DFT results

alpha-gallium(III) oxide, antimony-on-gallium substitution (Sb_Ga)
functional: r2SCAN
remark: this charge state isn't settled
Bader charge of the Sb atom (defect charge +2): 3.09 e
Bader charge of the Sb atom (defect charge 0): 2.05 e

Si2N2O in Cmc21, N on O's site next to a vacancy of O, charge 0, spin 1/2, about Cs symmetry, nucleus: N with 2 Si at 1.69 Å, part of the defect and with the most spin
functional: DD-PBE0 on HSE06 geometries
isotropic ¹⁴N hyperfine coupling a: 28.6 MHz
axial ¹⁴N hyperfine coupling b (A∥ = a + 2b): 38.5 MHz
quadrupole coupling eQVzz/h of ¹⁴N: 5.47 MHz
net spin on the atom (in its Voronoi cell): 0.837 electrons

reaction AlCpI2* → AlI2* + (Cp)* on Al/Sc-terminated Al3Sc(111)
functional: rev-vdW-DF2
Al-C distance in the transition state (breaking bond): 2.20 Å
magnitude of the transition state's imaginary frequency (rigid slab): 35 cm-1
net Bader charge on the adsorbate in the transition state: -0.86 e
zero-point correction to the forward barrier: -0.01 eV

surface reaction CCCCC_ads → CCC_ads + C2_ads over Rh(211)
functional: harmonic transition-state theory on r²SCAN+rVV10//rev-vdW-DF2
remark: the same calculation in rev-vdW-DF2 missed its lab check on barriers; the slab's lower magnetic state isn't used
log10 of the forward rate constant in s⁻¹ (200 °C): 2.9
log10 of the forward rate constant in s⁻¹ (300 °C): 4.7
log10 of the forward rate constant in s⁻¹ (400 °C): 6.1
log10 of the backward rate constant in s⁻¹ (300 °C, per site at unit coverages): -3.3